| Crystal | Space group | Case | Functional | Remark | Result |
|---|---|---|---|---|---|
| gas-phase dissociation VCpF⁻ → VF + Cp⁻ | - | - | ωB97M-V//ωB97X-D3(BJ) | not checked against measurements; a ground state's spin is unsure; the ion is at best metastable; a dipole-bound anion wouldn't show in this basis | dissociation energy D_0 2.65 eV |
| amorphous In-Zn oxide (In:Zn = 1:3) | - | O atom (of a hydroxyl; neighbours Zn at 1.94 Å (which has 4 O), Zn at 2.14 Å (5 O), In at 2.45 Å (4 O); H at 0.977 Å; 0.98 Å from the defect) at interstitial H (charge -1; as a hydroxyl; nearest metals Zn at 2.4 Å, Zn at 2.9 Å, In at 2.9 Å, Zn at 2.9 Å and In at 3.0 Å) | LAK on r2SCAN geometries | such values missed their lab check; a learned potential made the glass; it may ionize in a larger cell; metals trap two of the electrons, and in HSE06 such forms are almost never as stable as charge +1; includes a lasting rearrangement of the glass | oxygen-17 quadrupolar coupling C_Q -6.04 MHz; η (EFG) 0.29 |
| a-InGaZnO (In:Ga:Zn = 5:1:3) | - | O atom (bonded to 3 In and 1 Zn; 2.70 Å from the defect) at an O vacancy holding one H (charge -1; as H on metal; the missing O was bonded to 3 In and 1 Zn; nearest metals In at 1.6 Å, In at 2.0 Å, Zn at 2.1 Å, In at 2.7 Å and In at 3.4 Å) | r²SCAN | not checked against measurements; a learned potential made the glass; it may ionize in a larger cell; metals trap two of the electrons, and in HSE06 such forms are almost never as stable as charge +1; without the cell's charged background, about 0.2 eV higher per unit of positive charge; with the core hole its sign may differ | initial-state oxygen 1s core-electron binding energy minus its mean value in the film without defects 0.05 eV; defect-induced initial-state shift in the O 1s binding energy of the same atom -0.02 eV |
| monoclinic ZrO2 | - | Al_Zr–H_i, charge -1, spin 1/2, about C1 symmetry, nucleus: Zr with 7 O at 2.08 to 2.25 Å, 3.31 Å from the atom with the most spin | DD-PBE0 on HSE06 geometries | hardly checked against measurements for such a metal; this charge is never the stable one; the orbital term is left out, and may be large; the isotropic part lacks core polarization | b(⁹¹Zr) (axial hf coupling, A∥ = a + 2b) -4.92 MHz |
| clean (010) face of orthorhombic NiSi (Pnma, shortest axis b) | - | N atom (in C6H18N3Sn; bonded to 2 C and Sn, and to Si of the surface; N-C 1.49 Å, N-Sn 2.30 Å, N-surface Si 1.89 Å) of reacted Sn(NMe2)4 (split into C6H18N3Sn (on Ni and Si) and C2H6N (on Si)), at a coverage of 0.44/nm² | r2SCAN on r2SCAN+rVV10 geometries | the thin slab distorts; the surface is metastable, as it has a lower form; other products may be lower | atoms-in-molecules (AIM) charge on N in the ground state -1.46 e; Bader charge on core-ionised N, counting the hole's positive charge -1.30 e; number of electrons gained by the adsorbate on core-hole formation from Bader analysis, which overestimates the charge transfer 0.50 |
| clean palladium (111) surface | - | ordered monolayer of the phosphonic acid C8H19O3P (R-PO(OH)2 → RPO3H* + ½ H2, R = octyl), packing density 4.36 molecules/nm², 2 per supercell | optB88-vdW on rev-vdW-DF2 geometries | not checked against measurements; r2SCAN+rVV10's magnetism here may be an artefact | SAM formation energy per molecule vs the unfunctionalized surface and gas-phase precursor (negative if exothermic) -1.93 eV |
| substitutional Al on the Ni site at the coincidence-site-lattice interface between Si-terminated NiSi2(111) and Ti-terminated TiN(111) | - | area per solute 0.88 nm², supercell with 7:12 surface cells, rotation angle 10.9°, in-plane strains in TiN of -2.8% and -2.8% | GGA-PBEsol | the same calculation in r2SCAN missed its lab check; an idealized interface, with no sites tried inside the TiN; the conductor would break within itself first | Rice-Wang change in work of separation per solute atom, solute on the NiSi2 fracture surface (negative if embrittling) 0.35 eV |
| bilayer of WSiGeN4 (N-Si-N-W-N-Ge-N from the bottom) on WSi2N4 in AbBcBbA BaAcAaB stacking | - | stacking sequence read from the bottom up, capital letters denote anions, lattice-matched by strain | rev-vdW-DF2 with spin-orbit coupling | not checked against measurements | zone-center VBM energy with the top-side vacuum level set to zero -5.791 eV; VBM weight on layer 1 from the bottom 61 %; VBM weight on layer 2 from the bottom 39 %; EC(K) − E_vac,top -3.997 eV; layer 1 character of the conduction-band minimum (bottom layer = 1) 0.00 %; layer 2 character of the conduction-band minimum (bottom layer = 1) 100 % |
| SiH2I2 adsorbate on Si-terminated TaSi2(10-12) bearing 6.5 I atoms nm⁻² | - | slab cell with a surface area of 1.53 nm² | optB88-vdW//rev-vdW-DF2 | the same calculation in rev-vdW-DF2 missed its lab check on clean surfaces; the surface itself rearranges; an adsorbed state may be short-lived; it may split as it lands; the search may have missed a lower arrangement of the layer; it binds differently on the clean surface | coverage-induced change in adsorption energy from the clean surface (positive if weaker) 0.56 eV |
| extra H atom placed interstitially in amorphous In-Ga-Sn-Zn oxide with In:Ga:Sn:Zn = 2:1:1:2 | - | - | HSE | a learned potential made the glass; not checked against measurements; some of its traps are shallow in r2SCAN, and may ionise in a larger cell | SD over sites of E(OH beside 2 trapped e⁻) − E(hydride) at q = -1 0.42 eV |
| the reaction NH3* + I* → NH2* + HI* on Al-terminated NiAl(100) | - | - | optB88-vdW//rev-vdW-DF2 | not checked against measurements | reaction energy at infinite separation of the adsorbed species 1.38 eV |
| one bromine atom introduced into the amorphous Ta2N structure | - | mean value for the set of cells | r2SCAN on a learned potential's geometries | an unconverged hop may be higher; a learned potential made the glass | mean hop length along the easiest endless path 1.5 Å |
| Al(CH3)3 adsorbed on the CH3-precovered (7.8 nm⁻²), Al/Ir-terminated IrAl(110) surface | - | slab cell with a surface area of 1.02 nm² | rev-vdW-DF2 | a rough estimate, and no saddle; the path's top lies elsewhere | adlayer penetration energy, referenced to the gas-phase molecule 1.74 eV |
| non-crystalline In-Zn oxide of metal composition In:Zn = 5:1 | - | In atom (bonded to 4 O; 2.97 Å from the defect) at an O vacancy (charge +2; the missing O was bonded to 3 In; nearest metals In at 1.9 Å, In at 2.1 Å, In at 3.0 Å, In at 3.6 Å and In at 3.7 Å) | r²SCAN | not checked against measurements; a learned potential made the glass; includes a lasting rearrangement of the glass; without the cell's charged background, about 0.2 eV higher per unit of positive charge; with the core hole its sign may differ | initial-state indium 1s core-electron binding energy minus its mean value in the film without defects -0.17 eV; defect-induced initial-state shift in the In 1s binding energy of the same atom -0.02 eV |
| the reaction Rh(CH2CHCH2)3* → Rh(CH2CHCH2)2* + CH2CHCH2* on Rh(111) precovered with 1.9 CH2CHCH2 per nm² | - | 1.57 nm² cell | harmonic transition-state theory on rev-vdW-DF2 | this method missed its lab check on clean surfaces' barriers; the barrier may be far too high, as the path may not begin at the reactant's lowest pose; DFT didn't follow the whole path; may be too fast, as any rise to the separated fragments isn't counted | base-10 logarithm of the forward reaction rate constant in s⁻¹ at 200 °C 4.7; base-10 logarithm of the forward reaction rate constant in s⁻¹ at 300 °C 6.2; base-10 logarithm of the forward reaction rate constant in s⁻¹ at 400 °C 7.2 |
| undoped tetragonal Hf0.5Zr0.5O2 (P42/nmc) with charge-uncompensated vacancies on 3.12% of O sites | - | lattice-matched to the polar phase's (111) plane under 0% biaxial strain, own minimum-energy orientation, cation disorder from a single Hf16Zr16O62 SQS | r²SCAN | not checked against measurements | computed band gap (counting any defect levels) 1.35 eV |
| P6_3mc InN with a substitutional O_N concentration of 8.9×10²⁰ cm⁻³ (2.78% of N sites) | - | periodic dopants in charge state q = 0, undoped lattice parameters from r2SCAN, w/o SOC | TASK on r2SCAN geometries | not checked against measurements | penetration of the Fermi level into the conduction band of the impurity-free host with as many electrons in a uniform positive background 1.546 eV |
| Si-terminated IrSi(011) with one Si atom in the surface plane replaced by Ir | - | crystal axes b, a, c in order of increasing length | rev-vdW-DF2 | - | perpendicular height of iridium measured from the outermost atoms of the clean surface 0.28 Å; Ir off-centering distance 0.41 Å; shortest Ir–Si distance 2.46 Å; r(Ir–Ir) to the nearest neighbouring Ir atom 2.52 Å; Bader charge of the iridium atom -0.28 e; Δr_max (host atoms) 0.21 Å |
| Re | P63/mmc | free-standing 1.05 nm thick (10-11) film, 10 atomic layers, both faces Re-terminated and cut 0.35 Å above the next layer, 300 K, current along [1-210] | r²SCAN | not checked against measurements | ballistic conductance per unit width for a Fermi level shift of -0.2 eV 16.0 G₀/nm; ballistic conductance per unit width for a Fermi level shift of -0.1 eV 15.5 G₀/nm; ballistic conductance per unit width for a Fermi level shift of +0.1 eV 15.1 G₀/nm; ballistic conductance per unit width for a Fermi level shift of +0.2 eV 16.6 G₀/nm |
| (101) facet of SiO2 in the α-cristobalite phase capped with 4.9 F per nm² | - | N atom (in C2H6N; bonded to 2 C, and to Si of the surface) of reacted Zr(NMe2)4 (split into C6H18FN3Zr (with F from the slab, on O and Si) and C2H6N (on Si)), at a coverage of 0.61/nm² | r2SCAN ΔSCF on r2SCAN+rVV10 geometries | not checked against measurements; other products may be lower | N 1s core-electron binding energy shift (ΔCEBE) from N attached to 2 C and one Zr in gaseous Zr(N(CH3)2)4 2.32 eV; initial-state N 1s binding-energy shift vs. N bound to 2 C and Zr in Zr(NMe2)4(g) 2.50 eV; screening part of the nitrogen 1s chemical shift, ref. N bound to 2 C and Zr in gaseous TDMAZ -0.18 eV |
| anatase polymorph of TiO2 with 1 La and 1 Sb incorporated substitutionally at Ti sites for every 16 formula units | - | space group P1, fully optimized lattice, most stable atomic arrangement found | r2SCAN+rVV10 | not checked against measurements; functionals give different space groups | mean titanium–ligand distance 1.940 Å; shortest Ti bond length 1.708 Å; effective coordination number of Ti 5.7; greatest distance of any Ti atom from its ideal site 0.37 Å; mean antimony–ligand distance 1.989 Å; shortest Sb bond length 1.972 Å |
| AlN(10-10) with one NH2 adsorbed at each top-layer Al site and one H at each top-layer N site | - | Cl atom (bonded to Al) of intact adsorbed AlCl3, at a coverage of 1.08/nm² | r2SCAN+rVV10 | - | Cl–Al bond length 2.13 Å; perpendicular height above the outermost heavy atom of the adsorbate-free substrate 3.3 Å |
| Ge(111), with one H on each top Ge atom, after adsorbing 4.8 H per nm² | - | reaction H(g) → H(surface), 1.25 nm² cell | RPBE//r2SCAN+rVV10 | r2SCAN+rVV10 missed its lab check on metals; a rebuilt layer, which a real surface needn't reach | ΔEr averaged over coverage from 0 to this value -2.00 eV |
| bare Ta(110) surface | - | C atom (in C3H9Si; bonded to 3 H and Si, and to Ta of the surface; one of 2 alike) of reacted SiMe3Cl (split into C3H9Si (on Ta) and Cl (on Ta)), at a coverage of 0.81/nm² | r2SCAN on r2SCAN+rVV10 geometries | other products may be lower | atoms-in-molecules (AIM) charge on C in the ground state -0.72 e; Bader charge on core-ionised C, counting the hole's positive charge -1.41 e; number of electrons gained by the adsorbate on core-hole formation from Bader analysis, which overestimates the charge transfer 0.59 |